Janus PtSSe (space group P3m1), sheet, 3 layers; PBE+D3(BJ) (remark: doubtful); electron work function 5.6 eV
fluorite-type NiSi2(111) slab, thickness t = 15.6 Å; vdW-DF-cx; electron work function 4.6 eV; vs experiment: NiSi2 (Fm-3m): work function 5.03 eV
delta-WN(11-20) slab, thickness t = 8.5 Å; DFT (LDA); electron work function 4.8 eV; vs experiment: WN (phase not stated): work function 5 eV
orthorhombic ordered Sn0.5Ge0.5(100) slab (space group Fmmm, orthorhombic), thickness t = 8.2 Å; DFT-PBE; electron work function 4.2 eV